Simulation summary

| Formula | Symmetry | System | Method | Mean outward relaxation of the nearest neighbours around the defect [Å] | Maximum displacement of a host atom from its unrelaxed position [Å] |
|---|---|---|---|---|---|
| HfTaC2 | R-3m | neutral Hf vacancy, 28-atom cell | DFT (PBEsol) | 0.059 | 0.083 |
| In₃Al₃AsSb₅ | Pm, monoclinic | neutral In-on-Sb antisite defect (InSb) (site 2 of 5), 24-atom host supercell | DFT (PBEsol) | -0.018 | 0.118 |
| LiSbSe₂ | R-3m, rhombohedral | neutral Se vacancy (VSe), 28-atom host supercell | DFT (PBEsol) | -0.019 | 0.234 |
| VNbSe₄ | P-6m2, hexagonal | neutral vanadium vacancy (Vac_V), 24-atom host supercell | PBE+D3(BJ) | -0.007 | 0.075 |